Computed values

formula & space group & case & method & remark & net magnetization [Bohr magnetons per atom] \\
\hline
MnFe2Pt & I4/mmm & (100) surface, 5.4 Å film & PBEsol & not the ground state & 2.40 \\
Zr2MnRh & P4/mmm & (110)-oriented surface, 6.8 Å film & HSE06 & - & 0.49 \\
MnHfSb2 & P-3m1 & (10-10)-oriented surface, 10.3 Å film & HSE06 & - & 1.09 \\
Mn2CrGeN & I4/mcm & - & r2SCAN & - & 1.62 \\
Y2MnGa3 & P63/mmc & (10-10)-oriented surface, 14.3 Å film & optB88-vdW & - & 0.51 \\
Hf3MnN & Cmcm & (110)-oriented surface, 9.3 Å film & HISS & - & 0.57 \\
NbV2Ga2 & C2/m & (001) surface, 4.8 Å film & vdW-DF-C09 & - & 0.77 \\
Fe2Ir & C2/m & (110)-oriented surface, 7.9 Å film & HSE06 & - & 2.50 \\
ScCr2Ga4 & I4/mmm & (101)-oriented surface, 3.9 Å film & r²SCAN+rVV10 & doubtful: the cell's symmetry or starting geometry may have kept it from a lower structure & 0.15 \\
RhCo & P-3m1 & - & SOGGA & - & 0.88 \\
Eu2PI & R-3m & (11-20)-oriented surface, 8.5 Å film & HSE06 & - & 3.50 \\
NbMoAl6 & C2/m & (010) surface, 5.8 Å film & r2SCAN & - & 0.00 \\
Ba2FeBiO6 & Fm-3m & - & HSE06 & not the ground state & 0.30 \\
Co2PtNi8 & C2/m & (100)-oriented surface, 12.3 Å film & HSE06 & - & 1.03 \\
SrPuO4 & R-3m & (11-20)-oriented surface, 5.8 Å film & PBEsol & - & 0.33 \\
MnPdAl2 & P4/mmm & - & PBEsol & - & 0.50 \\
Ba3Ca & - & (110) film, about 14 Å thick, with Eu for the outermost Ba & HSE06 & - & 2.83 \\
TiVO4 & C2/m & - & PBEsol & - & 0.17 \\
NiCl2 & P63mc & sheet, 1 layer & HISS & - & 0.67 \\
Fe10Co12AlIn & C2/m & - & PBEsol & - & 1.93 \\
FePd2Au & P4/mmm & - & HSE12s & - & 0.95 \\
H2V2O5 & C2/m & (100)-oriented surface, 11.9 Å film & r²SCAN+D3(BJ) & - & 0.22 \\
Fe2Co & Fmmm & (001)-oriented surface, 11.9 Å film & LDA & - & 2.36 \\
SrMnPdAs2 & I-4m2 & (100) surface, 4.2 Å film & PBEsol & - & 0.60 \\
MnAlSi & P4/nmm & (001)-oriented surface, 17.1 Å film & r2SCAN & - & 0.75 \\
VNbO4 & C2/c & - & r²SCAN+D3(BJ)-ATM & - & 0.33 \\
Ho2CF2 & P-3m1 & - & r2SCAN & - & 1.60 \\
CaLa2RhO6 & R-3 & - & TM & - & 0.10 \\
Mn3Ga4 & R-3m & (0001)-oriented surface, 13.0 Å film & HISS & - & 1.63 \\
CrPd4Au4 & I4/mmm & (110) surface, 11.9 Å film & r2SCAN & not the ground state & 0.42 \\
LaCrCl2F4 & I4/mmm & - & r²SCAN+rVV10 & - & 0.38 \\
MgVO3 & Cmcm & (110)-oriented surface, 9.3 Å film & PBEsol & - & 0.20 \\